Computed values

DFT-PBE gives ScAlN₂ in P4/mmm ((001) plane strained biaxially by -1%) (remark: without LO-TO splitting) a highest-frequency Γ mode without LO–TO splitting of 609 cm⁻¹.